First-principles data

Calculations on ordered AlAs0.4Sb0.6 [No. 160] with r2SCAN yield a formation energy per atom of -0.4 eV atom⁻¹. With PET-OMAD-S (machine-learned potential), we obtain for Cd6Si2N [No. 225] a formation energy per atom of 0.4 eV atom⁻¹. Calculations on LaAgCuIn3 [No. 187] with r2SCAN yield a formation energy per atom of -0.3 eV atom⁻¹. With HSE06, we obtain for CaZn2Si2 [No. 194] (remark: doubtful: it includes the strain energy of another functional's geometry) a formation energy per atom of 0.0 eV atom⁻¹. Calculations on HfAsP [No. 129] with PBEsol yield a formation energy per atom of -0.9 eV atom⁻¹. With HSE06, we obtain for NiGeO3 [No. 161] (remark: not the ground state) a formation energy per atom of -1.6 eV atom⁻¹. With TM, we obtain for AgHgAlTe3 [No. 8] (remark: doubtful: it includes the strain energy of another functional's geometry) a formation energy per atom of -0.2 eV atom⁻¹. With PET-OMAD-S (machine-learned potential), we obtain for CuAlBi [No. 186] a formation energy per atom of 0.1 eV atom⁻¹. With PBEsol, we obtain for PbZn3Hg2S5Se [No. 8] a formation energy per atom of -0.5 eV atom⁻¹. With rVV10, we obtain for Ge4I3Br5 [Cm] a formation energy per atom of -0.8 eV atom⁻¹. Calculations on AgIn2AlF6 [No. 225] with LDA yield a formation energy per atom of -2.5 eV atom⁻¹. Calculations on W2C [R-3m] with PET-OMAD-S (machine-learned potential) yield a formation energy per atom of 0.0 eV atom⁻¹. Experimentally, W2C (hexagonal) has a formation enthalpy of -26.4 kJ/mol, or -0.0912 eV/atom (298 K).